DFT results

| compound | space group | method | result |
|---|---|---|---|
| C2H24Co2N22O8 | P-1 | r2SCAN+rVV10 | electron effective mass at 4° from the b axis 17 m0 |
| TmNiO3 | No. 14 | r2SCAN+U | mean Bader charge on thulium atoms 2.22 e; mean Bader charge on nickel atoms 1.43 e; mean Bader charge on oxygen atoms -1.22 e |
| Sr2Cu5Si3 | No. 72 | DFT-r2SCAN | free-carrier plasma frequency 3.37 eV; RMS Fermi velocity 4.51 ×10⁵ m/s; resistivity–mean free path product (ρλ) 21.1 ×10⁻¹⁶ Ω m²; minimum plasma frequency 3.15 eV; plasma frequency along the direction where it is highest 3.74 eV; electrical resistivity times electron mean free path (ρ·λ) for transport along the best axis 17.0 ×10⁻¹⁶ Ω m² |
| YbNiGe | No. 62 | DFT-r2SCAN | Ge quadrupolar coupling constant C_Q (absolute value) 27.8 MHz; position of the highest-frequency peak in the germanium NQR spectrum 4.60 MHz |